DFT results

crystal, space group, functional, reflectivity at 450 nm [%], reflectivity at 550 nm [%], reflectivity at 633 nm [%], reflectivity at 650 nm [%]
CaV2Ru3, P4/mmm, r2SCAN, 63, 63, 61, 61